DFT results

tetragonal intermetallic Rh₄InSn₆ (I4̄2m), (100) slab, 10.3 Å film; HSE06; calculated band gap: 0.00 eV
rhombohedral Rb₅CuSb₂ (rubidium copper antimonide) (R3̄m); TPSS; calculated band gap: 0.81 eV
C49 hafnium digermanide, (100) slab, 5.7 Å film; HSE06; calculated band gap: 0.00 eV; vs observed: bulk HfGe2 (Cmcm): band gap 0 eV (a metal, no gap)
tetragonal intermetallic Hf₂TaRu (P4/mmm), (110) slab, 6.8 Å film; HSE06; calculated band gap: 0.00 eV
tetragonal Sn₂Pb₃SSe₄ (I4/mmm), (100) slab, 8.5 Å film; HSEsol; calculated band gap: 1.33 eV
Mg2LaAu4Zn (R-3m), (10-10) surface, 6.5 Å film; r2SCAN+D3(BJ); calculated band gap: 0.00 eV
MgIr4 (I4/m), (110) surface, 8.6 Å film; HSEsol; calculated band gap: 0.00 eV
trigonal Zn₂InSb₂ (zinc indium antimonide) (P3̄m1), (112̄0) slab, 4.3 Å film; HSE06; calculated band gap: 0.00 eV